First-principles data

formula	space group	case	theory	calculated minimum direct energy gap [eV]
AlGa$_{2}$InO$_{6}$	R3	+3% [1-100] uniaxial strain, lateral dimensions fixed	DFT-PBE	2.259